Simulation summary

According to PBEsol, the (10-10) facet of CoNi2Si6 (P-3m1) (9.8 Å film) has a density of states within about 0.2 eV of the Fermi level of 0.326 states/eV per atom.

At the PBE level, FeCo2Pd5 (Pm) shows a density of states within about 0.4 eV of the Fermi level of 0.979 states/eV per atom, a spin polarisation near the Fermi level of -56.39 % and a largest spin moment on one atom of 3.030 μB.